Calculated properties

optB88-vdW//rev-vdW-DF2 run on SiHCl3* → SiHCl2* + Cl* on the Si-terminated tetragonal WSi2(112) surface with 4.8 CH3/nm² preadsorbed, supercell area of 1.24 nm² (remark: not checked against measurements; the surface itself rearranges; the layer rearranges into a higher form than its reference, and a lower one may exist) finished: energy change of the surface reaction, each species adsorbed on its own = 0.24 eV
r2SCAN-D4//ωB97X-D3(BJ) run on gas-phase dissociative ionization e⁻ + TiH(iPr)3 → Ti(iPr)3⁺ (rearranged) + H + 2 e⁻ (remark: not checked against measurements) finished: thermochemical onset at 0 K = 7.92 eV
HSE06 ΔSCF on r2SCAN geometries run on baddeleyite-type HfO2, complex of a niobium atom occupying a hafnium lattice site and an oxygen self-interstitial, charge -1, atom: Nb with 8 O at 1.94 to 2.44 Å, part of the defect (remark: such values missed their lab check, which had only other elements) finished: ΔEB(Nb 3d) relative to Nb_Hf (q = +1) = -0.87 eV
HSE06 on r2SCAN geometries run on amorphous gallium-zinc oxide (1:1 Ga:Zn), Zn atom (bonded to 4 O; 3.88 Å from the defect) at interstitial H (charge -1; as H on metal; nearest metals Zn at 1.7 Å, Zn at 1.7 Å, Zn at 2.8 Å, Zn at 3.1 Å and Ga at 3.2 Å) (remark: such values missed their lab check; a learned potential made the glass; usually not the lowest form at this charge) finished: ⁶⁷Zn NMR quadrupolar coupling parameter C_Q = 21.0 MHz
HSE06 on r2SCAN geometries run on amorphous Ga-Zn oxide (Ga:Zn = 1:2), Ga atom (bonded to 4 O; 3.10 Å from the defect) at an O vacancy (charge +2; the missing O was bonded to 1 Ga and 2 Zn; nearest metals Zn at 1.8 Å, Ga at 1.9 Å, Zn at 2.2 Å, Ga at 3.1 Å and Zn at 3.4 Å) (remark: such values missed their lab check; a learned potential made the glass; includes a lasting rearrangement of the glass; the sign means little, as η is near 1) finished: ⁷¹Ga C_Q = 16.0 MHz
PBEsol on HSE06 geometries run on hexagonal GaN, complex of an indium atom occupying a gallium lattice site and a lithium atom occupying a gallium lattice site, charge 0, spin 1, about C1 symmetry, nucleus: Ga with 4 N at 1.91 to 1.96 Å, 1.96 Å from the atom with the most spin finished: nuclear quadrupole coupling constant (NQCC) of gallium-69 = 11.2 MHz, spin-up minus spin-down electron count in the atom's Voronoi cell = 0.001 electrons
rev-vdW-DF2 run on reaction Ni(CH2CHCH2)(Cp)* → Ni(cyclo[CCHCHCHCH])(CH2CHCH2)* + H* on Ni-terminated δ-Ni2Si(100) (axes b < a < c) precovered with 22.9 Ni per nm², supercell area of 1.05 nm² (remark: the program warned about an electronic state) finished: TS C···H distance (bond cleavage) = 1.65 Å, magnitude of the TS imaginary frequency with the slab atoms held fixed = 906 1/cm, net adsorbate charge at the transition state from Bader analysis = -0.67 e, ΔE_ZPE‡ for the forward reaction = -0.11 eV
LAK on r2SCAN geometries run on amorphous In-Ga-Zn oxide (In:Ga:Zn = 2:1:3), O atom (bonded to 1 In, 1 Ga and 2 Zn; 2.53 Å from the defect) at interstitial H (charge -1; as H on metal; nearest metals Zn at 1.7 Å, Ga at 1.8 Å, In at 2.6 Å, Ga at 3.0 Å and Zn at 3.0 Å) (remark: such values missed their lab check; a learned potential made the glass; usually not the lowest form at this charge) finished: ¹⁷O NMR quadrupolar coupling parameter C_Q = -2.23 MHz